Computed values

Compound  Space group  Method  Remark  Result
ordered Sr₃Sb₀.₅P₁.₅  P2₁/m  r²SCAN+rVV10  -  E(VB) − E(VB−1) 0.02 eV
CsErMnCl6  P312  r²SCAN+U+rVV10  -  m_e* (∥ ab) 4.3 m₀; electron effective mass along c 22 m₀
Co₂(TeO₃)Cl₂  P2₁/m  r²SCAN+U+rVV10  -  shortest Te–O bond length 1.88 angstrom; shortest Co–O bond length 1.99 angstrom; shortest Co–Cl bond length 2.34 angstrom
MgGaAlTe₂Se₂  C2  r²SCAN+rVV10  -  bulk/shear modulus ratio 1.89; longitudinal acoustic velocity 3.74 km s⁻¹; transverse sound velocity 2.08 km s⁻¹; v_m 2.32 km s⁻¹; Θ_D 226 K; minimum phonon thermal conductivity 0.47 W/mK
RbLi₂As  Pmmn  r²SCAN+rVV10  -  average atomic basin volume of rubidium from Bader analysis 32.6 Å^3; average atomic basin volume of lithium from Bader analysis 4.2 Å^3; average atomic basin volume of arsenic from Bader analysis 57.6 Å^3
ZrNbAs  I4/mmm  DFT-r2SCAN  -  hyperbolic window width 0.00 eV; mean imaginary part of the interband dielectric function from 800 to 2500 nm 34
La₂NiP  Cmcm  r²SCAN+rVV10  -  P 3p orbital occupancy per atom 3.8; P 3p-band center vs. E_F (occupied states) -2.42 eV
YAgCr₂O₈  I-4m2  DFT-r2SCAN  -  E(VB) − E(VB−1) 0.35 eV
BaGaPaO₅  C2/c  DFT-r2SCAN  -  average net Bader charge per Ba atom 1.63 e; average net Bader charge per Ga atom 1.92 e; average net Bader charge per Pa atom 2.98 e; average net Bader charge per O atom -1.31 e
CrSO₄·5H₂O  P-1  r²SCAN+U+rVV10  -  O 2p orbital occupancy per atom 4.9; centroid of the occupied O 2p PDOS (E_VBM = 0) -6.28 eV
CsUO₃F  P2₁/m  DFT-HSE06  -  calculated electronic band gap 4.00 eV
Nb₁₀Sn₇  P-31m  DFT-r2SCAN  -  reflectance at 450 nm 47 %; reflectance at 550 nm 50 %; reflectance at 633 nm 52 %; reflectance at 650 nm 53 %
Mg6Ir2Pd  P-3m1  DFT-r2SCAN  -  shear elastic modulus 45.3 GPa; Young's modulus (Y) 117 GPa; Poisson's ratio (μ) 0.29; theoretical density 7.10 g/cm^3; bulk modulus 92.4 GPa; elastic anisotropy index Aᵁ 1.3
antiperovskite Mn3PtN  Pm-3m  DFT-r2SCAN  -  CIE 1976 lightness 77; CIELAB a* 2; b* 4; C* value in CIELAB color space 4
Ti₈NbMo₂  C2/m  DFT-r2SCAN  -  shortest Ti–Mo bond length 2.58 angstrom; shortest Ti–Nb bond length 2.66 angstrom
TlCaPS4  P21/m  r²SCAN+rVV10 shifted to the HSE06 gap  -  refractive index at 589 nm for light polarized almost perpendicular to the bc plane 2.38; b-axis refractive index at 589 nm 2.43; n at 589 nm along the indicatrix axis 3° from the crystallographic c axis 2.47
SrNb₆O₁₆  Amm2  DFT-r2SCAN  -  theoretical density 5.04 g/cm^3
LaAu₃In₇  R-3c  DFT-r2SCAN  -  wavelength of the reflectance dip 420 nm; dip reflectance 64 %
Tm₂CuB₄O₁₀  P2₁/c  r²SCAN+U  4f levels left out  ΔE_hull 0.0 meV atom⁻¹; theoretical density 6.69 g/cm^3; net non-4f magnetic moment 1 μB per formula unit
AgAlGeSe₄  I-4  r²SCAN+rVV10  -  E(VB) − E(VB−1) 0.37 eV
NbSnSb  Fddd  DFT-r2SCAN  -  CIE 1976 lightness 78; CIELAB a* 0.00; b* 1; C* value in CIELAB color space 1
CsH₄F₅  I4₁/a  DFT-r2SCAN  -  ΔE_hull 0.0 meV atom⁻¹; cohesive energy per atom 3.44 eV per atom; theoretical density 2.49 g/cm^3
PdBiSb  P4/nmm  r²SCAN+rVV10  -  average atomic basin volume of palladium from Bader analysis 20.2 Å^3; average atomic basin volume of bismuth from Bader analysis 28.0 Å^3; average atomic basin volume of antimony from Bader analysis 26.0 Å^3
RuSi  P2₁/c  DFT-r2SCAN  -  wavelength of the reflectance dip 690 nm; dip reflectance 42 %
TaPt₈Zn₂  C2/m  DFT-r2SCAN  -  ħω_p 3.06 eV; RMS Fermi velocity 2.84 ×10⁵ m/s; ρ_0λ product 16.6 ×10⁻¹⁶ Ω m²; smallest principal plasma frequency 2.78 eV; plasma frequency along the direction where it is highest 3.35 eV; ρ_0λ along the best axis 14.2 ×10⁻¹⁶ Ω m²
Zr10AlSnSb4  I422  DFT-r2SCAN  -  CIE 1976 lightness 73; CIELAB a* 2; b* 4; C* value in CIELAB color space 5
LaBi₃Fe₄O₁₂  Pm  DFT-HSE06  -  highest Fe on-site moment magnitude within atom-centered spheres 3.99 μB
Ba₂Mn₃(SeO₃)₆  P2₁/c  r²SCAN+U  -  bulk/shear modulus ratio 1.86; longitudinal acoustic velocity 4.28 km s⁻¹; transverse sound velocity 2.40 km s⁻¹; v_m 2.67 km s⁻¹; Θ_D 320 K; minimum phonon thermal conductivity 0.82 W/mK
Y3Ti2Al9  Immm  DFT-r2SCAN  -  shortest Al–Al bond length 2.59 angstrom; shortest Ti–Al bond length 2.72 angstrom; shortest Y–Al bond length 3.14 angstrom
BaSrBiMgO₆  F-43m  DFT-r2SCAN  -  free-carrier plasma energy without interband screening 1.53 eV; lowest plasmon energy ħω_pl 1.32 eV; optical transparency window width ΔE above the plasmon 1.94 eV; percentage of solar radiation absorbed by an opaque slab 80 %; visible light transmittance of a 10 nm film 97 %; mean imaginary part of the interband dielectric function from 800 to 2500 nm 2.6
TiFe₆Ga  Cmmm  DFT-r2SCAN  -  total magnetic moment per atom 1.68 μB/atom
Ba₃Ga₂Al₄  C2/m  DFT-r2SCAN  -  product of resistivity and electron mean free path along the least favourable axis 54.9 ×10⁻¹⁶ Ω m²